DFT results

Compound; Symmetry; System; Method; Remark; Result; experiment
GaBAs2; R3m, #160; substitutional Sn impurity at the Ga site, 1 in 7; LDA; doubtful: it includes the strain energy of another functional's geometry; substitution energy 1.8 eV; -
willemite-II Si3N4; I-43d; neutral Si-on-N antisite, 28-atom cell; PBEsol; -; "net spin moment of the cell 1 μB; largest spin moment on one atom 0.484 μB"; -
WMoC; P3m1; -; PBEsol; -; elastic Debye temperature 503.1 K; -
TiMoN; I41md; (110) surface, 4.4 Å film; SCAN; -; work function 3.7 eV; -
GaAs; -; slab cut parallel to the (10-10) plane, about 10 Å thick, with P for the outermost As; PBE; -; calculated band gap 1.3 eV; -
LiGaS2(10-10) surface; P-3m1, #164; 12.2 Å film; PBEsol; -; ionization energy 6.3 eV; -
ordered Sn0.375Ge0.625; P-43m, #215; -; WC; -; density of states within about 0.4 eV of the Fermi level 0.099 states/eV per atom; -
ordered Ge1.5Si1.5N4; R3, #146; neutral Si monovacancy, 28-atom cell, from the pure elements; SevenNet-l3i5 (machine-learned potential); -; formation energy 10.1 eV; -
ZrHf3O8; Cmmm; (100) surface, 3.4 Å film; r2SCAN; -; surface energy 2.3 J/m2; -
L12 Fe3Ge; -; -; revPBE; -; net magnetic moment 1.6 μB/atom; saturation moment per atom 1.65 μB (cubic L1_2 (ε1), 0 K)
GaYO3; R-3c, #167; -; r2SCAN; -; "lattice constant a 5.425 Å; lattice constant c 12.89 Å; density 6.264 g/cm³; mean distance to the nearest neighbour 2.014 Å; mean distance from Y to its 3 nearest neighbours 2.216 Å"; -
LuScTi2O7; C2, #5; substitutional vanadium impurity at the Ti site, 16.7% V; PBEsol; -; "lattice constant a 6.431 Å; lattice constant b 9.056 Å; lattice constant c 5.171 Å; mean distance from the doped site to its 4 nearest neighbours 1.807 Å; change in volume per atom -0.485 %"; -